First-principles data

Q: What does SevenNet-0 (machine-learned potential) give for a neutral F vacancy (6-fold site) in RbCuF3 (rubidium copper trifluoride) (P4/mbm) (relative to the pure elements, supercell of 30 atoms)?
A: The defect formation enthalpy ΔHf is 2.84 eV.

Task: estimate the SevenNet-0 (machine-learned potential) result for a neutral Ga vacancy in CaGaSn (P63/mmc) (36-atom cell, from the pure elements).
Answer: defect formation enthalpy ΔHf 0.69 eV

Task: estimate the r²SCAN result for a neutral P vacancy (4-fold site) in Ba3Cu4P4 (P-3m1) (relative to the pure elements, supercell of 33 atoms).
Answer: defect formation enthalpy ΔHf 0.52 eV

Task: estimate the r²SCAN result for a neutral Zr vacancy (site 1 of 2) in Zr4N5 (C2/m) (in the nitrogen-rich limit, using a cell of 27 atoms).
Answer: defect formation enthalpy ΔHf 2.60 eV

Task: estimate the optB88-vdW result for a neutral Mg vacancy in MgScIr4Ga2 (P4/mmm) (relative to the pure elements, supercell of 32 atoms) (remark: doubtful: it includes the strain energy of another functional's geometry).
Answer: defect formation enthalpy ΔHf 2.26 eV

Q: What does GGA-PBEsol give for a neutral Li vacancy in Li2CrF6 (P42/mnm) (36-atom cell, from the pure elements)?
A: The defect formation enthalpy ΔHf is 4.92 eV.

Task: estimate the BLYP result for a neutral Pt-on-Sb antisite (next to 2 Ni, 1 Pt and 1 Sb) in PtNiSb4 (P2/m) (24-atom cell, from the pure elements) (remark: doubtful: it includes the strain energy of another functional's geometry).
Answer: defect formation enthalpy ΔHf 0.15 eV

Q: What does HSE give for a neutral Al vacancy in Al2AsBi (I-42d) (relative to the pure elements, supercell of 32 atoms) (remark: doubtful: it includes the strain energy of another functional's geometry)?
A: The defect formation enthalpy ΔHf is 3.08 eV.

Task: estimate the HSE result for a neutral Al-on-Ti antisite defect in TiRuNiAl (F-43m) (relative to the pure elements, supercell of 32 atoms) (remark: doubtful: it includes the strain energy of another functional's geometry).
Answer: defect formation enthalpy ΔHf -0.05 eV

Task: estimate the DFT-LDA result for a neutral Ge vacancy in Zr3Ti3Ge2Si (P31m) (27-atom cell, from the pure elements) (remark: doubtful: it includes the strain energy of another functional's geometry).
Answer: defect formation enthalpy ΔHf 4.51 eV

Q: What does GGA-PBEsol give for a neutral Ga-on-S antisite defect in HfGaS (P4/nmm) (relative to the pure elements, supercell of 24 atoms)?
A: The defect formation enthalpy ΔHf is 2.85 eV.

Task: estimate the r²SCAN result for a neutral C vacancy (site 3 of 6) in Si2C3 (Cm) (50-atom cell, Si-rich).
Answer: defect formation enthalpy ΔHf 4.10 eV